First-principles data

| Compound | Symmetry | System | Functional | Remark | Total spin moment per cell [Bohr magnetons] | Highest spin moment of any atom [Bohr magnetons] |
|---|---|---|---|---|---|---|
| SnAsSe3 | - | Ga_Sn in a sheet, substitution level 1/6 | HSE06 | - | 1 | 0.216 |
| monoclinic ScGaAl2N4 | Pm, No. 6 | C_N (next to 3 Al and 1 Sc), biaxial ε_∥ = +3% in (010) ∥ {11-20}_hex of the parent lattice, 1 of every 16 | vdW-DF-cx | - | 1 | 0.486 |
| perovskite potassium tantalum oxide | - | Ti_Ta, substitution level 1/8 | PBE | doubtful | 0.320 | 0.025 |
| cubic perovskite BZO | - | Sc_Zr, substitution level 1/8 | PBEsol | doubtful | 0.004 | 0.000 |